{"compound": "amorphous In-Zn-O with In:Zn = 5:1", "system": "O atom (bonded to 4 In; 2.87 Å from the defect) at an O vacancy (charge 0; the missing O was bonded to 1 In and 2 Zn; nearest metals Zn at 1.6 Å, Zn at 1.6 Å, In at 1.8 Å, In at 3.1 Å and In at 3.6 Å)", "method": "r2SCAN", "remark": "such values missed their lab check; a learned potential made the glass", "¹⁷O QCC (C_Q) [MHz]": -1.49, "η (EFG)": 0.88}